Zr2Fe2Sn (Cmmm, orthorhombic) / DFT-PBEsol / average volume per atom: 17.3 Å^3/atom
Ga2InB2P5 (Cm, monoclinic) / SOGGA11 / average volume per atom: 17.2 Å^3/atom
Pb2AuI7 (P-1, triclinic) / SG4 / average volume per atom: 38.2 Å^3/atom
Rb2K3NaF6 (C2, monoclinic) / PET-MAD-S 1.6 (machine-learned potential) / average volume per atom: 19.8 Å^3/atom
TiCu2Si (F-43m, cubic) / HISS / average volume per atom: 13.0 Å^3/atom
LiGaTe2 (I4/mcm) / DFT-HSE06 / average volume per atom: 26.7 Å^3/atom
Cu3AsSe4 (P-43m, cubic) / DFT-PBEsol / average volume per atom: 21.0 Å^3/atom
Cd2HgZnSe3S (Pmm2), +2.4% biaxial strain in the (001) plane / DFT-r2SCAN / average volume per atom: 26.7 Å^3/atom